AM05 predicts that monoclinic Cs3LaLu2S6 (space group #12) (remark: doubtful: it includes the strain energy of another functional's geometry) has a ΔH_mix relative to CsLuS2 (R-3m) and CsLaS2 (R-3m) of 11.04 meV/atom.